Calculated properties

At the r2SCAN+rVV10//rev-vdW-DF2 level, the reaction Mo(cyclo[CCHCHCHCH])(Cp)* → Mo(Cp)* + cyclo[CCHCHCHCH]* on Mo(110) (remark: the same calculation in rev-vdW-DF2 missed its lab check) shows an Ea from the adsorbed reactant of 0.94 eV.
According to optB88-vdW//rev-vdW-DF2, *HCOO → *CO2 + *H over Ru(0001) (remark: the same calculation in rev-vdW-DF2 missed its lab check) has an Ea from the adsorbed reactant of 0.85 eV.